Simulation summary

Crystal; Symmetry; System; Method; Remark; Formation energy [eV]
PdPt9Hf2; No. 123; neutral Pd-on-Hf antisite, 24-atom cell, from the pure elements; DFT-PBEsol; doubtful; 4.4
Ga5Pd; No. 140; neutral Ga-on-Pd antisite, 24-atom cell, Pd-rich; DFT (LDA); doubtful: it includes the strain energy of another functional's geometry; 2.5
InPb2I5; Fmmm; neutral Pb vacancy, 32-atom cell, from the pure elements; DFT-HSE06; doubtful: it includes the strain energy of another functional's geometry; 3.2
Al6Ni3Co2Ru; No. 107; neutral Co-on-Ni antisite (site 3 of 3), 24-atom cell, from the pure elements; DFT-r2SCAN; -; 0.3
AlGaBa; No. 129; neutral vacancy on the Ga sublattice, 24-atom cell, from the pure elements; r²SCAN+SOC; doubtful; 2.3
TiZr2Se6; No. 164; neutral H interstitial, 36-atom cell, from the pure elements; r²SCAN+D3(BJ); -; 2.5
ordered Cd0.5Zn0.5S0.75Se0.25; No. 38; neutral vacancy on the Zn sublattice, 32-atom cell, from the pure elements; AM05; doubtful: it includes the strain energy of another functional's geometry; 3.7
ordered PbCdS1.5Te0.5; No. 1; neutral F interstitial, 32-atom cell, from the pure elements; DFT-r2SCAN; -; -2.5
ScYTe; No. 129; neutral vacancy on the Sc sublattice, 24-atom cell, from the pure elements; PET-OMAD-S (machine-learned potential); -; 0.5
MnCa2Br6; -; neutral Mn-on-Ca antisite in a sheet, 27-atom cell, from the pure elements; DFT (LDA); doubtful: it includes the strain energy of another functional's geometry; 4.3
Pd5Cu2Sb; Fmmm; neutral Pd vacancy (site 1 of 3), 32-atom cell, from the pure elements; DFT-PBEsol; -; 0.7
GaFe6Ge; No. 187; neutral N interstitial, 24-atom cell, from the pure elements; DFT-r2SCAN; -; 0.2
Zn7S2Se5; No. 8; neutral vacancy on the Zn sublattice (site 6 of 7), 42-atom cell, from the pure elements; WC; doubtful: it includes the strain energy of another functional's geometry; 4.0
Al8Ge; No. 139; neutral Ge-on-Al antisite (next to 11 Al and 1 Ge), 27-atom cell, Ge-rich; DFT-r2SCAN; -; 0.7
Cu4AuLa; No. 216; neutral vacancy on the La sublattice, 24-atom cell, from the pure elements; WC; doubtful: it includes the strain energy of another functional's geometry; 4.4
ordered Cd0.2Hg0.8Te; No. 82; neutral Te self-interstitial, 30-atom cell, from the pure elements; DFT (LDA); doubtful: it includes the strain energy of another functional's geometry; 1.3
ordered In0.5Ga1.5Se2Te; No. 8; neutral F interstitial, 30-atom cell, from the pure elements; PET-MAD-S 1.6 (machine-learned potential); -; -2.3
Hf4BN3; No. 221; neutral N self-interstitial, 32-atom cell, from the pure elements; DFT-r2SCAN; -; 1.7
NiPd2CoFe4; No. 123; neutral vacancy on the Fe sublattice, 32-atom cell, from the pure elements; DFT-r2SCAN; -; 1.5
Ba8IrO2; P-1; neutral C interstitial, 33-atom cell, from the pure elements; DFT-PBEsol; -; 1.7
Co2MnSi; No. 123; neutral vacancy on the Si sublattice, 32-atom cell, from the pure elements; r²SCAN+rVV10; -; 4.2
BiLaBa; No. 139; neutral La-on-Ba antisite, 30-atom cell, from the pure elements; PET-MAD-S 1.6 (machine-learned potential); -; 0.5
In6P5As; C2; neutral In vacancy (site 1 of 3), 36-atom cell, from the pure elements; MACE-MPA-0 (machine-learned potential); -; 2.7
TiClI2; No. 63; neutral vacancy on the Ti sublattice, 32-atom cell, from the pure elements; HSE06+D3(BJ); doubtful: it includes the strain energy of another functional's geometry; 3.9